Relaxed structures from a DFT study of interstitial O near the interface of HfO2 on Si(001)

They can include metastable forms and reference structures, such as a clean host or a free molecule. Learned potentials proposed many of the starting structures, and made any amorphous part.

A periodic cell (H4Hf39O91Si104, charge -2), relaxed in r2SCAN:
238
Lattice="10.8885 0 0 0 10.8885 0 -0.3885 -0.5417 31.6355" pbc="T T T"
O 1.054 8.878 0.151
O 1.221 4.075 0.27
Si 0.138 10.24 0.321
Si 2.489 3.054 0.439
Si 7.697 8.343 0.383
Si 5.523 10.735 0.546
Si 5.879 4.899 0.718
Si 0.015 5.105 0.689
Si 2.386 8.068 0.653
Si 7.525 3.128 0.78
Si 1.849 0.84 0.87
Si 9.349 9.423 1.746
Si 3.992 9.393 1.796
Si 4.013 4.035 1.924
Si 6.758 6.725 1.874
Si 6.653 1.319 1.968
Si 9.395 3.912 1.995
Si 1.208 6.629 2.023
Si 2.623 -0.027 3
Si 0.019 2.412 3.037
Si 5.321 8.041 3.189
Si 10.684 8.086 3.201
Si 8.1 10.831 3.197
Si 5.263 2.632 3.316
Si 2.623 5.324 3.324
Si 8.115 5.412 3.278
Si 1.212 9.532 4.434
Si 9.455 1.332 4.537
Si 1.162 3.909 4.515
Si 6.679 9.461 4.516
Si 3.874 1.252 4.565
Si 6.668 4.049 4.587
Si 3.948 6.75 4.613
Si 9.418 6.76 4.654
Si 5.297 -0.081 5.888
Si 10.75 -0.063 5.895
Si 2.539 2.633 5.925
Si 8.038 2.647 5.901
Si 10.797 5.353 5.918
Si 8.01 8.126 5.935
Si 2.546 8.155 5.868
Si 5.3 5.386 5.963
Si 1.2 1.282 7.288
Si 6.654 1.295 7.264
Si 3.918 4.002 7.288
Si 9.394 4.018 7.261
Si 1.229 6.756 7.274
Si 6.664 6.762 7.296
Si 3.93 9.463 7.255
Si 9.388 9.475 7.283
Si 2.579 -0.066 8.618
Si 8.013 -0.058 8.647
Si 5.293 2.647 8.644
Si 10.738 2.663 8.634
Si 8.041 5.39 8.613
Si 5.276 8.106 8.634
Si 10.735 8.099 8.642
Si 2.578 5.388 8.655
Si 3.906 1.29 10.002
Si 9.378 1.321 9.999
Si 1.198 4.02 10.018
Si 6.673 4.048 9.964
Si 3.95 6.743 10.021
Si 9.376 6.73 10.012
Si 1.227 9.47 9.98
Si 6.622 9.466 10.006
Si -0.118 -0.036 11.328
Si 8.031 2.719 11.334
Si 7.962 8.063 11.349
Si 5.245 -0.063 11.375
Si 2.558 2.65 11.383
Si 5.319 5.367 11.366
Si 10.737 5.383 11.396
Si 2.575 8.119 11.354
Si 6.595 1.403 12.623
Si 9.365 9.471 12.581
Si 3.947 4.008 12.717
Si 1.25 6.749 12.718
Si 1.204 1.299 12.784
Si 9.373 4.034 12.783
Si 6.634 6.704 12.796
Si 3.891 9.458 12.78
Si 7.997 0.02 13.807
Si 10.699 8.129 13.958
Si 5.281 2.673 14.129
Si 2.652 5.392 14.083
Si 5.227 8.06 14.134
Si 2.549 -0.058 14.19
Si -0.119 2.701 14.158
Si 8.004 5.348 14.199
Si 6.685 9.573 15.149
Si 9.25 1.297 15.299
Si 9.471 6.75 15.407
Si 1.12 9.402 15.442
Si 1.311 4.077 15.5
Si 3.967 1.284 15.559
Si 6.597 4.008 15.606
Si 3.922 6.702 15.629
Si 8.108 8.32 16.436
Si 10.316 10.577 16.575
Si 5.559 -0.031 16.748
Si 0.334 5.843 16.716
Si 1.985 7.593 16.661
Si 7.692 2.279 16.779
Si 2.9 2.943 16.872
Si 5.131 5.186 17.103
O 9.165 9.465 17.202
O 6.649 1.091 17.315
O 6.961 7.609 17.303
O 4.019 3.996 17.554
O 10.551 0.413 18.034
H 8.39 2.821 17.97
O 5.01 9.88 17.962
H 2.179 8.01 18.067
O 2.294 2.31 18.244
O -0.034 5.398 18.222
O 5.695 5.751 18.533
Hf 5.959 7.983 19.014
Hf 9.175 10.253 19.331
O 7.683 8.976 19.361
Hf 0.966 1.415 19.464
O 1.675 10.321 19.534
O 3.909 7.922 19.58
Hf 3.684 10.035 19.722
O 10.532 2.848 19.769
O 8.537 6.139 19.815
O 8.04 0.941 19.892
O 4.321 1.1 19.898
Hf 10.079 4.865 19.974
O 5.959 3.04 20.057
Hf 3.916 3.202 20.231
O 10.092 8.759 20.285
O 2.465 4.593 20.469
Hf 6.815 4.965 20.484
O 5.49 9.779 20.65
O 8.484 3.789 20.707
O 6.494 7.131 20.738
O 10.459 0.393 20.771
Hf 6.215 0.948 20.799
O 2.065 2.007 21.053
O 4.795 5.091 21.073
Hf 3.337 6.669 21.155
Hf 8.353 7.879 21.166
Hf 9.189 2.014 21.415
O 0.326 5.319 21.524
Hf 0.853 9.608 21.467
O 1.52 7.672 21.558
O 2.948 10.09 21.635
O 7.711 9.887 21.809
O 7.284 1.945 22.242
O 4.015 2.913 22.241
Hf 1.639 3.856 22.278
O 9.111 6.378 22.393
O 4.412 7.72 22.356
O -0.238 2.879 22.541
O 6.869 4.923 22.537
O 5.189 0.493 22.668
Hf 3.142 0.879 22.788
O 10.227 8.769 22.834
Hf 5.7 9.171 22.791
O 3.001 5.485 22.922
Hf 0.141 6.803 22.989
O 1.088 -0.141 23.196
O 7.409 7.998 23.226
Hf 4.959 4.578 23.251
O 9.274 0.806 23.35
O 2.023 2.334 23.684
Hf 8.66 9.811 23.687
Hf 7.813 6.05 24.017
Hf 0.201 1.545 24.097
O 0.837 5.09 24.052
Hf 6.726 1.496 24.158
O 1.608 7.786 24.323
O 6.779 10.387 24.303
O 5.789 3.216 24.462
O 5.697 6.065 24.493
O 3.239 -0.149 24.567
O 9.895 6.703 24.817
O 4.962 8.732 24.792
Hf 2.586 6.061 24.956
O 3.628 4.333 25.088
O 8.526 4.459 25.203
Hf 1.605 9.605 25.313
O 0.236 2.921 25.546
O 7.998 1.589 25.734
O 8.877 9.659 25.676
O 0.641 0.43 25.778
O 5.172 1.289 25.776
Hf 10.498 4.861 25.774
O 7.612 7.079 25.834
Hf 5.65 7.34 26.099
Hf 4.573 10.291 26.114
Hf 4.437 3.071 26.368
O 1.38 5.761 26.538
O 3.652 6.899 26.472
Hf 9.351 7.809 26.576
O 0.313 8.687 26.76
O 2.902 9.465 26.805
Hf 7.81 3.361 26.891
O 5.975 4.314 26.857
O 6.166 9.271 27.061
Hf 7.985 -0.073 27.291
O 2.514 2.771 27.281
Hf 0.489 1.87 27.377
O 9.783 3.453 27.375
O 9.851 6.041 27.501
O 9.782 0.567 27.862
O 7.096 1.773 27.994
Hf 2.316 6.827 28.109
O 6.066 6.847 28.124
O 4.32 0.322 28.159
O 8.833 8.958 28.168
O 1.382 0.288 28.511
O 4.737 3.058 28.637
Hf -0.081 9.759 28.627
O 7.816 4.404 28.747
O 3.673 5.444 28.697
Hf 5.848 4.979 28.87
Hf 10.119 4.697 29.041
O 6.935 -0.358 29.14
O 0.565 3.061 29.079
Hf 2.536 3.741 29.072
O 1.184 5.484 29.136
O 1.623 8.541 29.071
Hf 6.337 8.575 29.227
Hf 5.619 1.246 29.277
O 4.376 8.618 29.411
Hf 2.991 10.097 29.389
O 7.474 7.345 30.468
O 10.126 10.011 30.458
O 2.903 2.603 30.648
O 4.783 0.185 30.831
O 5.404 4.779 30.788
H 7.326 2.204 30.944
O 9.812 5.075 30.958
H 2.662 6.845 31.141
O 2.298 -0.413 31.213
O 6.232 9.06 31.619

A periodic cell (H4Hf39O91Si104), relaxed in r2SCAN:
238
Lattice="10.8885 0 0 0 10.8885 0 -0.3885 -0.5417 31.6355" pbc="T T T"
O 1.406 9.378 0.236
O 1.254 4.178 0.267
Si 2.189 7.964 0.404
Si 7.7 8.407 0.393
Si 0.189 10.471 0.417
Si 2.434 3.061 0.538
Si 5.596 10.857 0.542
Si 5.879 4.983 0.735
Si 10.872 5.148 0.661
Si 7.513 3.206 0.761
O 3.701 8.358 0.835
Si 1.27 1.309 1.679
Si 9.383 9.473 1.731
Si 4.028 4.086 1.915
Si 6.749 6.814 1.901
Si 4.181 9.551 1.885
Si 6.707 1.406 1.978
Si 9.355 4.003 1.956
Si 1.104 6.707 1.993
Si 2.608 -0.04 3.118
Si 8.134 -0.009 3.19
Si 10.795 2.601 3.173
Si 2.647 5.453 3.248
Si 10.667 8.15 3.236
Si 5.272 2.674 3.32
Si 8.108 5.479 3.297
Si 5.422 8.166 3.312
Si 1.27 4.024 4.536
Si 1.223 9.515 4.524
Si 3.925 1.276 4.605
Si 9.456 1.312 4.602
Si 6.683 4.082 4.595
Si 3.979 6.818 4.614
Si 6.785 9.535 4.609
Si 9.431 6.796 4.682
Si 5.348 -0.039 5.94
Si 2.589 2.673 5.946
Si 8.06 2.694 5.924
Si -0.069 5.391 5.938
Si 2.579 8.163 5.926
Si 10.786 -0.046 5.958
Si 5.32 5.428 5.966
Si 8.069 8.161 6.003
Si 1.231 1.333 7.312
Si 6.691 1.337 7.305
Si 3.956 4.045 7.312
Si 9.422 4.053 7.282
Si 1.258 6.771 7.314
Si 6.68 6.798 7.316
Si 3.963 9.498 7.285
Si 9.429 9.504 7.351
Si 2.607 -0.026 8.637
Si 8.061 5.424 8.628
Si 8.038 -0.028 8.687
Si 5.324 2.688 8.672
Si 10.76 2.698 8.659
Si 2.606 5.408 8.688
Si 5.298 8.135 8.662
Si 10.773 8.121 8.687
Si 3.933 1.323 10.021
Si 9.404 1.352 10.024
Si 1.221 4.044 10.044
Si 6.703 4.083 9.989
Si 3.974 6.771 10.046
Si 9.397 6.754 10.036
Si 1.264 9.501 10.005
Si 6.643 9.492 10.033
Si -0.094 -0.011 11.345
Si 5.264 -0.039 11.392
Si 2.579 2.672 11.403
Si 8.053 2.745 11.356
Si -0.132 5.404 11.415
Si 5.341 5.393 11.386
Si 2.601 8.143 11.377
Si 7.98 8.084 11.369
Si 6.611 1.427 12.636
Si 9.384 9.494 12.59
Si 3.968 4.031 12.733
Si 1.27 6.769 12.734
Si 1.224 1.322 12.8
Si 9.395 4.056 12.802
Si 6.653 6.726 12.815
Si 3.914 9.481 12.798
Si 8.01 0.039 13.812
Si 10.712 8.146 13.962
Si 5.294 2.691 14.142
Si 2.669 5.408 14.101
Si 5.243 8.077 14.148
Si 2.566 -0.036 14.198
Si -0.103 2.719 14.174
Si 8.018 5.361 14.212
Si 6.699 9.591 15.154
Si 9.254 1.318 15.303
Si 9.484 6.765 15.41
Si 1.138 9.418 15.435
Si 1.327 4.089 15.519
Si 3.978 1.302 15.571
Si 6.613 4.018 15.617
Si 3.938 6.722 15.644
Si 8.12 8.332 16.433
Si 10.334 10.595 16.552
Si 0.349 5.865 16.714
Si 1.995 7.615 16.662
Si 5.562 -0.021 16.75
Si 7.696 2.284 16.795
Si 2.917 2.958 16.895
Si 5.147 5.197 17.104
O 9.188 9.476 17.197
O 6.651 1.095 17.333
O 6.984 7.641 17.328
O 4.034 4.014 17.577
O 10.574 0.433 18.012
H 8.397 2.824 17.985
O 4.998 9.883 17.957
H 2.164 8.046 18.067
O -0.022 5.418 18.221
O 2.348 2.323 18.293
O 5.728 5.758 18.532
Hf 5.952 7.999 19.019
Hf 9.206 10.234 19.288
Hf 0.969 1.4 19.449
O 7.685 8.997 19.398
O 1.642 10.29 19.525
O 3.881 7.88 19.561
Hf 3.645 9.992 19.687
O 10.547 2.84 19.769
O 8.548 6.16 19.829
O 8.059 0.897 19.867
O 4.303 1.052 19.92
Hf 10.08 4.862 19.949
O 5.942 3.015 20.009
Hf 3.913 3.163 20.185
O 10.083 8.743 20.283
Hf 6.794 4.958 20.425
O 2.444 4.549 20.468
O 8.469 3.78 20.635
O 5.448 9.715 20.613
O 6.487 7.136 20.738
O 10.458 0.379 20.768
Hf 6.22 0.878 20.758
O 4.777 5.059 21.032
O 2.056 1.963 21.059
Hf 3.297 6.608 21.113
Hf 8.353 7.853 21.155
Hf 9.174 2.013 21.36
O 0.308 5.281 21.523
Hf 0.824 9.575 21.455
O 1.48 7.643 21.559
O 2.916 10.07 21.62
O 7.565 9.919 21.882
O 7.272 1.947 22.155
O 4.022 2.875 22.226
Hf 1.622 3.809 22.265
O 4.375 7.661 22.309
O 9.091 6.351 22.399
O -0.262 2.828 22.54
O 6.858 4.957 22.474
O 5.212 0.47 22.629
Hf 3.17 0.875 22.721
Hf 5.651 9.104 22.738
O 10.13 8.739 22.826
O 2.998 5.425 22.914
Hf 0.113 6.763 22.982
Hf 4.985 4.527 23.209
O 7.375 7.977 23.238
O 1.026 -0.265 23.253
O 9.183 0.774 23.375
O 2 2.255 23.663
Hf 8.577 9.763 23.699
O 0.817 5.04 24.032
Hf 7.779 6.021 24.001
Hf 0.169 1.479 24.068
Hf 6.742 1.503 24.063
O 1.595 7.721 24.317
O 6.002 3.275 24.382
O 6.611 10.368 24.445
O 3.261 -0.249 24.468
O 5.665 6.006 24.497
O 4.918 8.581 24.736
O 9.879 6.66 24.817
Hf 2.581 5.98 24.921
O 3.62 4.221 25.079
O 8.496 4.427 25.171
Hf 1.603 9.577 25.209
O 0.197 2.858 25.519
O 5.071 1.369 25.559
O 7.954 1.524 25.729
Hf 10.453 4.796 25.741
O 8.809 9.61 25.683
O 0.676 0.396 25.774
Hf 4.776 10.289 25.844
O 7.587 7.026 25.85
Hf 5.613 7.259 26.106
Hf 4.306 2.988 26.43
O 1.348 5.641 26.493
O 3.6 6.801 26.495
Hf 9.356 7.764 26.552
O 0.296 8.707 26.691
O 3.03 9.444 26.715
Hf 7.713 3.312 26.799
O 5.855 4.224 26.875
O 6.172 9.206 27.033
Hf 7.953 -0.109 27.267
Hf 0.405 1.822 27.342
O 2.421 2.694 27.339
O 9.696 3.369 27.323
O 9.833 5.979 27.485
O 4.425 0.348 27.915
O 9.763 0.482 27.854
O 7.057 1.736 27.972
Hf 2.216 6.608 28.081
O 6.001 6.778 28.149
O 8.844 8.884 28.2
O 1.375 0.208 28.515
O 4.662 2.971 28.727
O 7.755 4.353 28.705
O 3.575 5.29 28.728
Hf -0.138 9.71 28.664
Hf 3.044 9.899 28.659
Hf 5.773 4.909 28.871
O 1.593 8.428 28.933
Hf 9.975 4.59 29.004
O 6.928 -0.403 29.127
O 0.427 2.924 29.097
O 1.08 5.298 29.095
Hf 2.406 3.591 29.161
Hf 6.372 8.527 29.203
Hf 5.59 1.189 29.251
O 4.414 8.664 29.386
O 7.505 7.378 30.495
O 10.225 10.169 30.524
O 2.741 2.383 30.711
O 5.388 4.837 30.803
H 1.939 6.687 30.774
O 4.713 0.253 30.852
H 7.332 2.277 30.934
O 9.764 5.07 30.925
O 6.241 9.121 31.616

A periodic cell (H4Hf39O91Si104, charge -2), relaxed in r2SCAN:
238
Lattice="10.8885 0 0 0 10.8885 0 -0.3885 -0.5417 31.6355" pbc="T T T"
O 1.431 9.436 0.192
Si 0.025 10.264 0.241
O 1.284 4.263 0.255
Si 7.646 8.39 0.423
Si 5.418 10.752 0.465
Si 2.505 3.212 0.621
O 0.377 0.903 0.661
Si 5.908 5.007 0.739
Si 0.022 5.238 0.657
Si 2.444 8.265 0.735
Si 7.516 3.211 0.78
Si 1.339 1.56 1.837
Si 9.338 9.427 1.751
Si 6.584 1.378 1.885
Si 6.717 6.827 1.929
Si 3.977 9.55 1.919
Si 9.368 4.081 1.971
Si 4.067 4.207 1.983
Si 1.169 6.796 1.999
Si 8.076 0.023 3.138
Si 2.574 0.055 3.207
Si 5.256 2.697 3.322
Si 10.777 2.732 3.29
Si 2.635 5.514 3.314
Si 8.089 5.518 3.328
Si 5.323 8.171 3.273
Si 10.659 8.164 3.265
Si 9.395 1.351 4.598
Si 1.254 4.118 4.634
Si 6.668 4.103 4.616
Si 1.182 9.564 4.566
Si 6.717 9.565 4.565
Si 3.896 1.361 4.668
Si 9.407 6.836 4.722
Si 3.95 6.865 4.682
Si 5.323 0.001 5.948
Si 10.729 0.005 5.972
Si 2.565 2.738 6.009
Si 8.034 2.724 5.954
Si 5.303 5.457 5.991
Si 10.79 5.464 6.007
Si 2.547 8.216 5.968
Si 8.016 8.212 5.992
Si 1.193 1.369 7.338
Si 6.666 1.367 7.332
Si 9.402 4.083 7.317
Si 6.664 6.834 7.336
Si 3.945 9.544 7.314
Si 3.941 4.095 7.364
Si 1.237 6.831 7.373
Si 9.38 9.544 7.365
Si 8.045 5.463 8.645
Si 2.578 0.011 8.651
Si 8.008 0.009 8.708
Si 5.304 2.717 8.695
Si 10.734 2.729 8.688
Si 2.586 5.455 8.723
Si 5.278 8.166 8.676
Si 10.735 8.171 8.709
Si 3.908 1.352 10.041
Si 6.688 4.117 10.005
Si 1.239 9.537 10.028
Si 9.379 1.379 10.052
Si 1.204 4.077 10.069
Si 3.96 6.807 10.077
Si 9.382 6.785 10.063
Si 6.622 9.521 10.055
Si -0.116 0.018 11.356
Si 5.24 -0.01 11.395
Si 2.561 2.699 11.413
Si 8.033 2.777 11.364
Si -0.141 5.437 11.428
Si 5.329 5.42 11.395
Si 7.965 8.113 11.376
Si 2.579 8.17 11.387
Si 6.588 1.454 12.638
Si 9.373 9.514 12.604
Si 3.965 4.043 12.74
Si 1.208 1.345 12.81
Si 9.387 4.08 12.81
Si 6.647 6.746 12.823
Si 1.276 6.777 12.757
Si 3.897 9.506 12.806
Si 7.996 0.066 13.782
Si 10.703 8.153 13.936
Si 5.278 2.699 14.132
Si 2.676 5.416 14.091
Si 5.231 8.092 14.137
Si 2.547 -0.015 14.189
Si -0.112 2.741 14.174
Si 8.012 5.382 14.205
Si 6.687 9.62 15.13
Si 9.233 1.334 15.289
Si 9.492 6.779 15.396
Si 1.118 9.428 15.41
Si 1.333 4.109 15.519
Si 3.97 1.306 15.569
Si 6.604 4.022 15.597
Si 3.942 6.722 15.64
Si 8.119 8.35 16.376
Si 10.324 -0.283 16.505
Si 1.996 7.631 16.623
Si 5.562 -0.014 16.728
Si 0.358 5.887 16.69
Si 7.678 2.289 16.768
Si 2.924 2.97 16.881
Si 5.156 5.193 17.079
O 9.178 9.492 17.177
O 6.633 1.109 17.342
O 7.003 7.645 17.301
O 4.049 4.01 17.609
O 10.595 0.421 17.99
H 8.378 2.838 17.96
H 2.191 8.092 18.019
O 5.015 9.876 17.955
O -0.013 5.417 18.206
O 2.378 2.335 18.309
O 5.763 5.746 18.515
Hf 5.978 7.98 18.975
Hf 9.224 10.208 19.249
Hf 0.984 1.368 19.41
O 7.705 8.97 19.39
O 1.664 10.271 19.517
O 3.904 7.858 19.557
Hf 3.668 9.962 19.658
O 10.573 2.817 19.769
O 8.571 6.137 19.819
O 8.079 0.869 19.854
O 4.3 1.034 19.926
Hf 10.107 4.839 19.918
O 5.948 2.986 20.001
Hf 3.909 3.146 20.11
O 10.107 8.722 20.256
Hf 6.809 4.944 20.382
O 2.456 4.531 20.454
O 8.484 3.754 20.599
O 5.463 9.71 20.609
Hf 6.234 0.881 20.729
O 6.507 7.117 20.714
O 10.478 0.352 20.753
O 2.058 1.933 21.045
O 4.793 5.041 20.999
Hf 3.325 6.587 21.095
Hf 8.375 7.825 21.13
Hf 9.203 1.993 21.332
Hf 0.84 9.549 21.437
O 0.326 5.238 21.516
O 1.499 7.613 21.549
O 2.927 10.047 21.608
O 7.593 9.875 21.866
O 7.307 1.92 22.136
O 4.01 2.868 22.186
Hf 1.651 3.765 22.243
O 4.399 7.636 22.302
O 6.873 4.931 22.441
O 9.115 6.311 22.385
O -0.239 2.785 22.546
O 5.241 0.47 22.616
Hf 3.203 0.86 22.678
Hf 5.681 9.083 22.711
O 10.145 8.687 22.796
O 3.019 5.394 22.905
Hf 0.138 6.721 22.964
Hf 5.002 4.49 23.17
O 7.392 7.931 23.221
O 1.025 -0.319 23.263
O 9.198 0.744 23.38
O 2.023 2.207 23.653
Hf 8.605 9.725 23.672
Hf 6.784 1.465 24.043
O 0.845 4.994 24.031
Hf 7.803 5.97 23.971
Hf 0.196 1.434 24.069
O 6.012 3.228 24.322
O 1.619 7.681 24.321
O 3.291 -0.278 24.442
O 6.646 10.331 24.409
O 5.68 5.961 24.482
O 4.937 8.562 24.725
O 9.905 6.6 24.797
Hf 2.603 5.931 24.912
O 3.643 4.175 25.088
O 8.522 4.378 25.18
Hf 1.661 9.548 25.204
O 0.236 2.806 25.533
O 5.108 1.337 25.565
O 7.977 1.482 25.735
Hf 10.489 4.749 25.738
O 8.86 9.575 25.651
O 0.725 0.352 25.794
O 7.608 6.988 25.805
Hf 4.781 10.263 25.85
Hf 5.637 7.232 26.07
Hf 4.332 2.946 26.44
O 1.386 5.592 26.507
O 3.632 6.782 26.467
Hf 9.361 7.71 26.512
O 0.32 8.631 26.69
O 3.05 9.468 26.748
Hf 7.764 3.254 26.82
O 5.904 4.147 26.875
O 6.21 9.187 27
Hf 7.977 -0.173 27.26
O 9.746 3.332 27.34
Hf 0.448 1.779 27.366
O 2.467 2.643 27.375
O 9.867 5.943 27.477
O 9.796 0.428 27.843
O 4.471 0.318 27.918
O 7.085 1.676 27.989
Hf 2.287 6.591 28.075
O 6.094 6.712 28.098
O 8.792 8.823 28.119
O 1.397 0.153 28.576
Hf -0.072 9.621 28.567
O 7.805 4.305 28.718
O 3.639 5.247 28.688
O 4.715 2.927 28.763
Hf 3.13 9.877 28.768
Hf 5.827 4.866 28.873
O 1.675 8.389 28.936
Hf 10.039 4.583 29.013
O 0.483 2.922 29.105
O 6.939 -0.456 29.15
Hf 2.455 3.582 29.192
O 1.154 5.316 29.151
Hf 6.443 8.456 29.168
Hf 5.623 1.138 29.268
O 4.459 8.503 29.271
O 10.023 9.693 30.358
O 7.498 7.354 30.527
O 4.493 0.019 30.686
O 2.81 2.457 30.792
O 5.412 4.861 30.799
H 7.326 2.322 30.934
O 9.785 5.105 30.908
H 2.697 7.027 31.215
O 6.144 9.062 31.609

A periodic cell (H4Hf39O91Si104, charge -1, net moment 1 μB), relaxed in r2SCAN:
238
Lattice="10.8885 0 0 0 10.8885 0 -0.3885 -0.5417 31.6355" pbc="T T T"
O 6.558 9.624 -0.003
O 1.444 9.451 0.191
Si 0.032 10.269 0.235
O 1.288 4.265 0.257
Si 7.657 8.398 0.419
Si 5.447 10.773 0.478
Si 2.508 3.212 0.609
Si 0.025 5.242 0.648
O 0.374 0.91 0.657
Si 5.918 5.005 0.73
Si 2.457 8.275 0.72
Si 7.531 3.213 0.774
Si 9.351 9.429 1.748
Si 1.343 1.562 1.828
Si 6.607 1.389 1.899
Si 6.725 6.829 1.919
Si 3.991 9.557 1.907
Si 9.376 4.084 1.966
Si 4.076 4.204 1.972
Si 1.18 6.803 1.982
Si 8.092 0.024 3.141
Si 2.582 0.054 3.197
Si 5.265 2.704 3.322
Si 10.785 2.736 3.285
Si 2.642 5.516 3.302
Si 8.094 5.519 3.322
Si 5.331 8.175 3.264
Si 10.671 8.165 3.258
Si 9.405 1.355 4.595
Si 1.262 4.122 4.625
Si 6.673 4.108 4.612
Si 1.191 9.565 4.557
Si 6.724 9.567 4.558
Si 3.904 1.363 4.657
Si 9.414 6.838 4.709
Si 3.957 6.867 4.668
Si 5.328 0.002 5.944
Si 10.74 0.005 5.969
Si 2.571 2.741 6.003
Si 8.038 2.727 5.951
Si 5.308 5.461 5.988
Si 10.795 5.464 6.002
Si 2.554 8.218 5.962
Si 8.023 8.214 5.987
Si 1.201 1.372 7.332
Si 6.669 1.369 7.327
Si 9.406 4.086 7.312
Si 6.669 6.837 7.33
Si 3.95 9.545 7.309
Si 3.946 4.097 7.358
Si 1.241 6.832 7.366
Si 9.387 9.545 7.358
Si 8.047 5.463 8.646
Si 2.584 0.013 8.652
Si 8.014 0.009 8.707
Si 5.308 2.72 8.696
Si 10.741 2.731 8.687
Si 2.589 5.455 8.722
Si 5.283 8.169 8.676
Si 10.739 8.173 8.709
Si 3.912 1.355 10.041
Si 9.385 1.38 10.048
Si 6.69 4.117 10.006
Si 1.243 9.54 10.026
Si 1.208 4.077 10.068
Si 3.964 6.809 10.073
Si 9.383 6.787 10.06
Si 6.626 9.522 10.053
Si -0.112 0.02 11.36
Si 5.244 -0.01 11.4
Si 2.563 2.702 11.418
Si 8.037 2.777 11.367
Si 5.33 5.421 11.399
Si 10.747 5.436 11.429
Si 7.966 8.114 11.382
Si 2.582 8.173 11.389
Si 6.594 1.454 12.641
Si 9.375 9.516 12.605
Si 3.964 4.05 12.743
Si 1.21 1.347 12.813
Si 9.387 4.081 12.812
Si 6.646 6.748 12.827
Si 1.271 6.783 12.752
Si 3.9 9.507 12.808
Si 7.999 0.066 13.797
Si 10.704 8.157 13.95
Si 5.282 2.704 14.139
Si 2.671 5.423 14.1
Si 5.231 8.095 14.146
Si 2.551 -0.015 14.196
Si -0.113 2.743 14.18
Si 8.012 5.382 14.212
Si 6.69 9.616 15.14
Si 9.239 1.336 15.299
Si 9.488 6.778 15.405
Si 1.125 9.429 15.421
Si 1.33 4.107 15.523
Si 3.972 1.311 15.571
Si 6.606 4.025 15.607
Si 3.938 6.73 15.647
Si 8.115 8.346 16.398
Si 10.326 -0.283 16.522
Si 1.993 7.631 16.644
Si 5.559 -0.013 16.739
Si 0.353 5.883 16.705
Si 7.682 2.292 16.785
Si 2.921 2.968 16.89
Si 5.152 5.197 17.09
O 9.178 9.49 17.181
O 6.636 1.108 17.341
O 6.988 7.644 17.304
O 4.042 4.015 17.597
O 10.588 0.423 17.998
H 8.38 2.838 17.977
H 2.172 8.081 18.044
O 5.006 9.879 17.953
O -0.012 5.414 18.216
O 2.372 2.328 18.305
O 5.753 5.748 18.521
Hf 5.971 7.979 18.995
Hf 9.221 10.209 19.263
Hf 0.982 1.37 19.425
O 7.704 8.967 19.387
O 1.658 10.268 19.514
O 3.898 7.855 19.555
Hf 3.66 9.961 19.666
O 10.568 2.815 19.77
O 8.562 6.132 19.813
O 8.076 0.87 19.855
O 4.302 1.029 19.925
Hf 10.099 4.836 19.931
O 5.949 2.985 19.997
Hf 3.913 3.141 20.134
O 10.106 8.717 20.255
Hf 6.807 4.937 20.394
O 2.454 4.524 20.457
O 8.482 3.751 20.613
O 5.461 9.699 20.603
Hf 6.232 0.869 20.734
O 6.504 7.114 20.724
O 10.474 0.35 20.758
O 2.059 1.93 21.05
O 4.791 5.034 21.006
Hf 3.317 6.58 21.098
Hf 8.376 7.822 21.134
Hf 9.196 1.988 21.344
Hf 0.835 9.542 21.44
O 0.326 5.236 21.518
O 1.496 7.608 21.548
O 2.922 10.043 21.609
O 7.591 9.874 21.861
O 7.297 1.917 22.139
O 4.017 2.856 22.196
Hf 1.645 3.763 22.25
O 4.392 7.632 22.298
O 6.87 4.923 22.447
O 9.11 6.304 22.378
O -0.242 2.784 22.547
O 5.236 0.453 22.615
Hf 3.199 0.852 22.688
Hf 5.678 9.073 22.713
O 10.138 8.683 22.791
O 3.016 5.39 22.905
Hf 0.133 6.718 22.965
Hf 5 4.487 23.18
O 7.394 7.93 23.221
O 1.02 -0.325 23.264
O 9.196 0.743 23.371
O 2.019 2.203 23.655
Hf 8.601 9.726 23.672
Hf 6.776 1.464 24.047
O 0.84 4.99 24.028
Hf 7.8 5.968 23.972
Hf 0.191 1.43 24.07
O 6.013 3.23 24.338
O 1.612 7.676 24.317
O 3.283 -0.284 24.444
O 6.645 10.328 24.412
O 5.676 5.962 24.479
O 4.934 8.558 24.719
O 9.898 6.598 24.792
Hf 2.598 5.929 24.91
O 3.639 4.173 25.082
O 8.518 4.376 25.173
Hf 1.65 9.543 25.199
O 0.23 2.802 25.531
O 5.101 1.333 25.555
O 8.861 9.573 25.648
O 7.977 1.482 25.728
Hf 10.483 4.744 25.734
O 0.718 0.347 25.793
O 7.601 6.982 25.808
Hf 4.781 10.258 25.843
Hf 5.63 7.228 26.07
Hf 4.329 2.944 26.433
O 1.379 5.583 26.502
O 3.625 6.777 26.466
Hf 9.354 7.706 26.509
O 0.316 8.625 26.689
O 3.047 9.452 26.738
Hf 7.755 3.258 26.812
O 5.895 4.154 26.871
O 6.204 9.183 26.996
Hf 7.974 -0.168 27.251
O 9.737 3.329 27.336
Hf 0.441 1.778 27.363
O 2.46 2.642 27.366
O 9.864 5.94 27.472
O 9.791 0.425 27.842
O 4.461 0.318 27.908
O 7.08 1.681 27.977
Hf 2.268 6.583 28.068
O 6.076 6.718 28.101
O 8.786 8.821 28.116
O 1.39 0.149 28.572
Hf -0.082 9.617 28.561
O 7.796 4.309 28.712
O 3.628 5.25 28.69
Hf 3.115 9.868 28.738
O 4.706 2.929 28.753
Hf 5.817 4.868 28.864
O 1.669 8.381 28.931
Hf 10.028 4.579 29.006
O 6.94 -0.45 29.138
O 0.476 2.918 29.101
O 1.143 5.31 29.15
Hf 2.449 3.58 29.182
Hf 6.447 8.463 29.158
Hf 5.615 1.138 29.253
O 4.47 8.543 29.301
O 10.021 9.686 30.359
O 7.499 7.361 30.525
O 4.539 0.07 30.72
O 2.807 2.455 30.783
O 5.409 4.856 30.795
H 7.349 2.318 30.935
O 9.778 5.103 30.906
H 2.706 7.033 31.203
